With r2SCAN on HSE06 geometries, we obtain for a vacancy of Si next to interstitial H in 4H-SiC (space group P63mc) (4H polytype, charge -1, spin 1, on the hexagonal site of Si, about C3v symmetry, nucleus: C with 1 H at 1.10 Å and 3 Si at 1.86 Å, 3.31 Å from the atom with the most spin) (remark: in a test radical the isotropic part was over 25% off the all-electron value) an isotropic ¹³C hyperfine coupling constant of -4.73 MHz and a ¹³C anisotropic hyperfine parameter b (A∥ = a + 2b) of -0.05 MHz.